Compound, System, Theory, Shortest Ti-Ru distance from the solute [Å], net Bader charge of the Ti solute [e], Hirshfeld magnetic moment of the Ti solute [μB], Ti solute Voronoi volume [Å3]
Ti at the (11-22)[1-100] symmetric tilt grain boundary in hcp Ru, "most stable site, one solute atom per 0.95 nm²", r2SCAN, 2.64, 1.46, 0.00, 14.6